Simulation summary

An O atom (bonded to 1 In, 1 Ga and 2 Zn at 1.91 to 2.14 Å) in amorphous InGaZnO4 of low density (4.75 g/cm³) (defect-free, quenched sample 2) was studied in LAK on r2SCAN geometries (remark: such values missed their lab check; a learned potential made the glass; the sign means little, as η is near 1), where its quadrupole coupling C_Q of ¹⁷O equals -1.30 MHz.